Calculated properties

| Crystal | Space group | Case | Method | Remark | Result |
|---|---|---|---|---|---|
| Fe4RuTi5 | P4/mmm, #123 | Nb_{Ti} center (site 1 of 3), 1 out of 20 | HSE06 hybrid DFT | - | energy of substitution 1.03 eV |
| Ru6ZrHf5 | Cmmm, #65 | Zr_{Hf}[0] center (site 3 of 3), supercell size: 36 atoms | r2SCAN meta-GGA | - | average displacement of first-nearest-neighbor atoms away from the defect site 0.007 Å; largest displacement magnitude among host-lattice atoms 0.007 Å |
| Pt4Cu3Al3 | P3m1 | (11-20) surface, 8.3 Å film | r2SCAN meta-GGA | - | ⟨dNN⟩ 2.483 Å; height difference between the highest and lowest nuclei in the film 6.437 Å; minimum interatomic distance 2.440 Å |
| Al2Fe5 | R-3m, #166 | Vac_{Fe}[0] center (site 2 of 3), 28-atom cell, Fe-rich growth conditions | HSE06 hybrid DFT | doubtful: it includes the strain energy of another functional's geometry | defect formation enthalpy ΔHf 1.07 eV |
| GaAgP2Se4S2 | C2, #5 | - | mTASK | - | electron effective mass 0.42 mₑ |
| TiZrTe4 | P2/m, #10 | Mo_{Zr} center, 1 out of 4 | SCAN+rVV10 | - | DOS within ~0.4 eV of EF 0.343 states/eV per atom; DOS spin polarization near EF 14.17 %; M_tot per cell 2.763 μ_B; max. atomic spin moment ms 2.104 μ_B |
| Pd3RhSc4 (110) | P4/mmm, #123 | 4.5 Å thick | DFT-LDA | doubtful: it includes the strain energy of another functional's geometry | specific surface energy 1.57 J/m² |
| InAl3N2As2 | P3m1 | (11-20) surface, 7.3 Å film | HSE06 hybrid DFT | - | calculated smallest direct gap 1.260 eV |
| Ni2PtFe | P4/mmm, #123 | Vac_{Pt}[0] center, supercell size: 32 atoms | r2SCAN meta-GGA | - | DOS within ~0.4 eV of EF 0.583 states/eV per atom; DOS spin polarization near EF -53.76 %; M_tot per cell 41.57 μ_B; max. atomic spin moment ms 3.379 μ_B |
| VAg2LiS3Se | Cm, #8 | - | DFT (PBEsol) | - | threshold energy for strong absorption (10 per micrometer) 1.748 eV; reflectance (589 nm) 23.81 %; n at 589 nm 2.616; imaginary part of the refractive index at 589 nm 0.811; n at 193 nm 1.900; imaginary part of the refractive index at 193 nm 1.182 |
| Be2LiNaP2 | P-3m1, #164 | Na_{Li}[0] center, supercell size: 54 atoms, reference: pure elements | PET-MAD-S 1.6 (machine-learned potential) | - | defect formation enthalpy ΔHf 0.38 eV |
| ZnMn3O7 | R-3 | neutral Mn interstitial, 44-atom cell | DFT (PBEsol) | not the ground state | M_tot per cell 39 μ_B; max. atomic spin moment ms 3.970 μ_B |